A neutral missing Sb atom (next to 1 Al, 2 Ga and 1 In) in orthorhombic ordered In₀.₂₅Ga₀.₅Al₀.₂₅Sb (space group Amm2) (32-atom cell, from the pure elements) was studied in HSE06 (remark: doubtful: it includes the strain energy of another functional's geometry), where its ΔE_f equals 2.9 eV.
A neutral missing O atom (site 1 of 5) in tetragonal ordered Hf₀.₅Zr₀.₅O₂ (space group I4₁md) (24-atom cell, from the pure elements) was studied in r²SCAN, where its ΔE_f equals 6.3 eV.
A neutral Ti vacancy in Mg2Ti3AlS8 (space group R-3m) (28-atom cell, from the pure elements) was studied in r²SCAN, where its ΔE_f equals 4.2 eV.
A neutral Rh antisite on the Pt site in orthorhombic RhPtAl₂ (space group Cmmm) (32-atom cell, from the pure elements) was studied in r²SCAN, where its ΔE_f equals -0.3 eV.
Within HSE06, a neutral As vacancy (site 1 of 4) in In4GaAs4Sb (space group Cm) (30-atom cell, from the pure elements) (remark: doubtful: it includes the strain energy of another functional's geometry) is found to have a ΔE_f of 3.1 eV.
Within r²SCAN+rVV10, a neutral Se antisite on the S site (site 3 of 4) in trigonal ordered W₀.₇₅Mo₀.₂₅SSe₀.₅Te₀.₅ (space group P3m1) (48-atom cell, from the pure elements) (remark: doubtful: it includes the strain energy of another functional's geometry) is found to have a ΔE_f of 0.5 eV.
Within PBEsol, a neutral N self-interstitial in hexagonal Ta₂CN (space group P-6m2) (32-atom cell, from the pure elements) is found to have a ΔE_f of -0.7 eV.
A neutral Ti antisite on the Y site (site 1 of 2) in tetragonal Y₃TiGa₁₂ (space group P4/mmm) (32-atom cell, from the pure elements) was studied in HSE06 (remark: doubtful: it includes the strain energy of another functional's geometry), where its ΔE_f equals 1.1 eV.
Within r²SCAN, a neutral missing Nb atom in monoclinic NbWS₃Te (space group Pm) (36-atom cell, from the pure elements) (remark: doubtful: it includes the strain energy of another functional's geometry) is found to have a ΔE_f of 6.0 eV.
Within MS1, a neutral missing Pd atom (site 3 of 4) in tetragonal HfPd₉Sn₂ (space group P4/mmm) (24-atom cell, from the pure elements) (remark: doubtful: it includes the strain energy of another functional's geometry) is found to have a ΔE_f of 1.5 eV.
A neutral Ga interstitial in In3GaAs3Sb (space group P1) (32-atom cell, from the pure elements) was studied in PET-OMat-S+D3(BJ) (machine-learned potential), where its ΔE_f equals 1.3 eV.
A neutral Ge antisite on the Si site (site 7 of 7) in triclinic GeSi₁₃ (space group P1) (42-atom cell, Ge-rich) was studied in r²SCAN+SOC, where its ΔE_f equals 0.0 eV.